Calculated properties

crystal; space group; theory; remark; energy of mixing from CsRbZrF6 and KRbZrF6 in the P-3m1 structure [meV/atom]
CsKRb2Zr2F12; P3m1; TPSS; doubtful: it includes the strain energy of another functional's geometry; 0.955